Calculated properties

formula & symmetry & system & method & remark & result & experiment \\
\hline
Pm-3m YPt3(100) on P6/mmm HfB2(10-11) & - & - & r²SCAN+rVV10 & the work of separation and contact potential missed their lab checks & interfacial contact potential 0.80 eV & - \\
orthorhombic BaMgF4 & Cmc2_1 & - & DFT (r2SCAN) & - & coefficient of thermal expansion (CTE) in the a direction at 300 K 17.4 ×10⁻⁶ K⁻¹; αb (300 K) 22.0 ×10⁻⁶ K⁻¹; αc(300 K) 12.3 ×10⁻⁶ K⁻¹ & - \\
beta-Li3BN2 & - & B(i) defect, at the defect's most favorable μ limit & r²SCAN with HSE06 band edges & further charges may be stable & formation energy at the VBM for charge state +3 -3.32 eV; formation energy at the VBM for charge state +2 -0.81 eV; formation energy at the VBM for charge state +1 1.09 eV; formation energy at the VBM for charge state 0 3.99 eV; formation energy at the VBM for charge state -1 6.95 eV; formation energy at the VBM for charge state -2 10.86 eV & - \\
tetragonal ZnP2 & - & holes & HSE06 with spin–orbit coupling & - & Seebeck coefficient (1e+18 cm⁻³ doping, 300 K) 565 μV K⁻¹; Seebeck coefficient (1e+19 cm⁻³ doping, 300 K) 368 μV K⁻¹; Seebeck coefficient (1e+20 cm⁻³ doping, 300 K) 186 μV K⁻¹; Seebeck coefficient (1e+21 cm⁻³ doping, 300 K) 66 μV K⁻¹ & - \\
bixbyite In2O3 & - & W(In) defect, 24d: 0.28, 0, 0.25 & r²SCAN with HSE06 band edges & further charges may be stable; Its formation energy is below zero at every Fermi level, so either the crystal takes up this defect in bulk, or a competing phase that would limit it isn't listed & (+3/+2) level's depth below the conduction band minimum 0.45 eV & - \\
tetragonal BaAuAl2Ge & I4mm & 197Au Mössbauer spectrum & DFT (r2SCAN) & - & quadrupole splitting ΔEQ of Au 0.48 mm/s; Vzz at the Au nucleus 4.52 ×10²¹ V/m²; asymmetry parameter of the electric field gradient at Au 0.00 & - \\
monoclinic CuNb13O33 & C2/m & Cu(Nb) defect, Wyckoff position 4i (0.14, 0, 0.97) & r²SCAN with HSE06 band edges & further charges may be stable; By its imaginary polar vibration the perfect crystal would distort at 0 K, and these numbers are for the undistorted form & classical CC-diagram barrier to nonradiative electron trapping by a defect of charge -2 0.51 eV; peak photon energy emitted if electron capture by the -2 charge state is radiative 1.15 eV & - \\
Amm2 BaTiO3(100) grown on Pnma BiCuS2(001) & - & - & r²SCAN+rVV10 with HSE06 band edges & this method missed its lab check & valence band offset Ev(BaTiO3) − Ev(BiCuS2) -0.19 eV & - \\
Ca2HgF6 & Immm & - & DFT (r2SCAN) & - & size of the Hg NMR quadrupolar coupling CQ 9.04 MHz; Hg NQR frequency ν_NQR (highest line) 4.68 MHz & - \\
BaCaAl4O8 & Imm2 & - & DFT (r2SCAN) & - & powder SHG coefficient 0.43 pm/V; largest nonlinear optical coefficient d with fundamental and second harmonic polarised in the same direction 0.53 pm/V & - \\
tetragonal MoFePt2 & I4/mmm & - & DFT (r2SCAN) & - & Vzz at the Pt nucleus -5.04 ×10²¹ V/m²; asymmetry parameter of the electric field gradient at Pt 0.00 & - \\
trigonal Mg2ZnP2 & P3m1 & Mg(i) defect & r²SCAN with HSE06 band edges & further charges may be stable & (+2/0) level relative to the valence band maximum 1.17 eV; (+2/0) level's depth below the conduction band minimum 0.48 eV & - \\
Ni3Pt & Pmm2 & - & r²SCAN with spin–orbit coupling & - & MCA energy 0.17 meV per magnetic atom; μ₀H_a 6.6 T & - \\
Ca3AuSb2 & Pnma & 197Au Mössbauer spectrum & r²SCAN+rVV10 & - & quadrupole splitting ΔEQ of Au 2.87 mm/s; Vzz at the Au nucleus 27.0 ×10²¹ V/m²; asymmetry parameter of the electric field gradient at Au 0.05 & - \\
HfAuB & Cmcm & - & DFT (r2SCAN) & - & Vzz at the Hf nucleus -5.48 ×10²¹ V/m²; asymmetry parameter of the electric field gradient at Hf 0.11; size of the Hf NMR quadrupolar coupling CQ 446 MHz; Hf NQR frequency ν_NQR (highest line) 95.5 MHz; Vzz at the Au nucleus -9.72 ×10²¹ V/m²; asymmetry parameter of the electric field gradient at Au 0.39 & - \\
Sc0.9Zr0.1O1.55 on a 4H-SiC substrate & - & - & DFT (r2SCAN) & a learned potential made the glass & mass density of the insulator 3.889 g/cm³; optical permittivity of the dielectric 4.226 & - \\
monoclinic Sm2O3 & - & - & r²SCAN0 & - & formation energy per atom -3.76 eV per atom & formation enthalpy -433.9 kcal/mol (monoclinic, 298.15 K) \\
monoclinic SrGa2O4 & P2_1/c & v(Ga) defect, 4e site (0.35, 0.14, 0.57) & r²SCAN with HSE06 band edges & further charges may be stable & (+2/+1) level relative to the valence band maximum 1.05 eV; (+2/+1) level's depth below the conduction band minimum 3.47 eV; (+1/0) level relative to the valence band maximum 1.59 eV; (+1/0) level's depth below the conduction band minimum 2.93 eV; (0/−1) level relative to the valence band maximum 1.81 eV; (0/−1) level's depth below the conduction band minimum 2.72 eV & - \\
Sc3Fe2Zn & P4/mmm & - & r²SCAN with spin–orbit coupling & - & m_orb(Fe) for M ∥ c 0.047 Bohr magnetons; orbital magnetic moment of iron with spins along the a axis 0.056 Bohr magnetons & - \\
orthorhombic BaYAuTe3 & Cmcm & - & r²SCAN+rVV10 & - & Vzz at the Au nucleus 4.64 ×10²¹ V/m²; asymmetry parameter of the electric field gradient at Au 0.88; size of the Au NMR quadrupolar coupling CQ 61.3 MHz; Au NQR frequency ν_NQR (highest line) 34.4 MHz & - \\
hexagonal Nb2V3Fe & P6_3/mmc & - & DFT (r2SCAN) & - & mean spins by Hirshfeld partitioning (Fe) 1.66 μB & - \\
Sr2GeO4 & Pna21 & As on Ge's site, site 4a at 0.02 0.27 0.65, in the growth that favours it most & r²SCAN with HSE06 band edges & - & energy of defect formation with the Fermi level at the gap centre -0.64 eV & - \\
NaLi5Sn4 & R3m & holes & r²SCAN with spin–orbit coupling & The undoped crystal's own electrons and holes change the coefficient by 10 μV/K or more up to 10²¹ per cm³ at 300 K, up to 10²¹ at 600 K and up to 10²¹ at 900 K, and the second set's often at heavier doping and lower temperature too. Those values, of which some even have their sign reversed, hang on the overlap, and on giving electrons and holes the same relaxation time. r2SCAN can close a real gap. HSE06 gives these bands no gap & Seebeck coefficient (1e+21 cm⁻³ doping, 300 K) -9 μV K⁻¹ & - \\
monoclinic Rb5UO6 & C2/m & - & DFT (r2SCAN) & - & electron effective mass m* 27.00 m0 & - \\
AuSnTe3 & P-1 & - & r²SCAN+rVV10 & - & Vzz at the Au nucleus 22.8 ×10²¹ V/m²; asymmetry parameter of the electric field gradient at Au 0.48; size of the Au NMR quadrupolar coupling CQ 302 MHz; Au NQR frequency ν_NQR (highest line) 157 MHz & - \\
cubic ordered GaAs0.25P0.75 & P-43m & Mn(Ga) defect, at the defect's most favorable μ limit & r²SCAN with HSE06 band edges & - & energy of defect formation with the Fermi level at the gap centre 0.67 eV & - \\
RbBiF6 & R-3 & holes & HSE06 with spin–orbit coupling & The holes are so heavy that they may hop rather than move in bands, which the calculation assumes & Seebeck coefficient (1e+18 cm⁻³ doping, 900 K) 954 μV K⁻¹; Seebeck coefficient (1e+19 cm⁻³ doping, 900 K) 756 μV K⁻¹; Seebeck coefficient (1e+20 cm⁻³ doping, 900 K) 557 μV K⁻¹; Seebeck coefficient (1e+21 cm⁻³ doping, 900 K) 359 μV K⁻¹ & - \\
CdC6O4Cl2·3H2O & C2/c & electrons & HSE06 with spin–orbit coupling & - & maximum S²σ/τ at 600 K 5.9 ×10¹⁰ W/(m K² s) & - \\
NiIrGe & Pnma & 193Ir Mössbauer spectrum & DFT (r2SCAN) & - & quadrupole splitting ΔEQ of Ir 1.26 mm/s; Vzz at the Ir nucleus 8.15 ×10²¹ V/m²; asymmetry parameter of the electric field gradient at Ir 0.16 & - \\
stannite-type Cu2ZnGeSe4 & - & N(Se) defect & hybrid DFT (HSE06) & further charges may be stable & (0/−1) level relative to the valence band maximum 0.19 eV; (0/−1) level's depth below the conduction band minimum 0.73 eV & - \\
TbBi2O4Br & P4/mmm & Tb vacancy & DD-RSH-CAM & 4f levels left out & (+2/+1) level relative to the valence band maximum 0.50 eV; (+2/+1) level's depth below the conduction band minimum 2.34 eV & - \\
ErNbO4 on a Si3Ge substrate & - & - & r²SCAN with hybrid band edges & a learned potential made the glass; this method failed its lab check; 4f levels left out & CBO (ErNbO4 minus Si3Ge) 0.602 eV & - \\